First-principles data

amorphous SiO2 with 4.1 OH/nm², H2O adsorbed on a full inhibitor layer of benzotriazole (bound by benzotriazole + OH* → C6H4N3* + H2O; 2.1 per nm²), supercell area of 1.45 nm² by optB88-vdW//r2SCAN+rVV10 (remark: r2SCAN+rVV10 missed its lab check on layers' densities and losses; one patch of a glass that a learned potential made; the slab has a lower form) => adsorption energy of the intact molecule, negative when bound -0.69 eV